According to DD-PBE0, an O vacancy holding one H in amorphous In-Ga-Sn oxide (In:Ga:Sn = 1:1:1) (Fermi level at the conduction band minimum, against ½O2 and ½H2) (remark: a learned potential made the glass; not checked against measurements; some of its traps are shallow in r2SCAN, and may ionise in a larger cell; at some sites another trap is over 1 eV lower) has a standard deviation over sites of the formation energy (charge -1) of 0.55 eV.
According to DD-RSH-CAM, substitutional aluminum on the titanium site in Pb2ZrTiO6 [#160] has a displacement of the Al atom from the lattice site (charge +1) of 0.15 Å.
According to DD-r²SCAN, the arsenic–vacancy pair in C [#227] (M_tot = 2 μ_B at q = +1, M_tot = 1 μ_B at q = 0) has a mass-weighted displacement ΔQ between the charge states (+1/0) of 0.26 amu^½ Å and a largest displacement of an atom between the charge states (+1/0) of 0.03 Å.
At the r2SCAN level, substitutional scandium on the aluminum site complexed with substitutional yttrium on the aluminum site in AlN (energetically preferred configuration in each charge state) (remark: not checked against measurements) shows a relaxation volume (charge -1, Fermi level at the valence band top) of 22.2 Å³, a relaxation volume (charge -1, Fermi level at the conduction band bottom) of 15.5 Å³, a slope of the formation energy with tensile biaxial strain in the (001) plane (charge -1, Fermi level at the valence band top) of -573 meV/%, a slope of the formation energy with tensile strain under uniaxial stress along [100] (charge -1, Fermi level at the valence band top, minimum over orientations) of -221 meV/% and a slope of the formation energy with tensile strain under uniaxial stress along [100] (charge -1, Fermi level at the valence band top, maximum over orientations) of -190 meV/%.